## VPtTe4 (space group P2/m), biaxial ε∥ = -2.4%, (001) plane
MACE-MPA-0 (machine-learned potential) results
mean atomic volume: 26.4 Å³/atom

## Cd2Zn6S7Se (space group Cm)
PBEsol+D3(BJ) results
hole effective mass (harmonic mean over directions): 0.467 m_e

## GaAlBi2 (space group P-4m2), under uniaxial strain of +2% in the [001] direction
DFT-LDA results
mean atomic volume: 30.9 Å³/atom

## HfZr2TaN4 (space group P3m1), under biaxial strain of -1.5% in the (0001) plane, other dimensions fixed
DFT (PBE) results
average nearest-neighbor distance: 2.228 Å
min. N–1NN distance: 2.204 Å
maximum first-shell bond length around nitrogen: 2.307 Å

## GeSSe (space group P2_1/m)
PBE+D3(BJ) results
lowest ω_opt(Γ) (< 0 if imaginary): 88.93 cm-1

## AgCrS2 (space group R3m), biaxial ε∥ = +1%, (0001) plane
DFT (PBEsol) results
magnetic moment: 0.75 μ_B/atom

## Pb2BiTaO6 (space group Fm-3m)
HSE06@PBE results
theoretical Eg (direct): 1.987 eV

## GePb5C2 (space group R3m)
DFT (PBE) results
mean atomic volume: 26.2 Å³/atom